At the rev-vdW-DF2 level, CH₃CH(CH₃)NH₂ adspecies on the Al termination of Ni₂Al₃(101̄1) shows a zero-point energy change on adsorption of 0.06 eV, a net Bader charge on the adsorbate of -0.13 e, a work function change on adsorption (one adsorbate per 1.21 nm²) of -0.77 eV and a highest harmonic wavenumber of the adsorbate of 3334 cm-1.